Formula, Symmetry, Case, Theory, Remark, Result
monoclinic HfO2, #14, "Lu–vacancy defect pair (LuHf–VO), at the O site with 3 Hf neighbors (average distance 2.08 Å), spin moment 0 μB in the +1 charge state and 1 μB in the 0 charge state, with the 0 charge state in a metastable structure", HSE06 + one-dimensional multiphonon theory, "from an extrapolated curve; near or past the s-wave limit, so it only shows fast capture; such values missed their lab check badly, and real capture can be far faster", "direct multiphonon electron capture cross-section at room temperature, charge state +1 2.1e-14 cm²; direct multiphonon electron capture cross-section at 150 K, charge state +1 2.9e-14 cm²; direct multiphonon electron capture cross-section at 450 K, charge state +1 1.7e-14 cm²; C_n (300 K, direct multiphonon capture, defect charge q = +1 before capture) 1.9e-07 cm³/s; local Arrhenius activation energy of the electron-capture cross-section σ_n at about 300 K, trap charge +1 before capture -0.01 eV"
4H-SiC, P63mc, "C on Si's site next to a vacancy of Si, on the hexagonal site of Si and the quasi-cubic site of Si, net spin 2 μB at charge -2 and 1 μB at charge -3", HISS + one-dimensional multiphonon theory with HSE06 coupling, "the spin is unsure; such values missed their lab check badly, and real capture can be far faster", "direct multiphonon electron capture cross-section at room temperature, charge state -2 1.9e-20 cm²"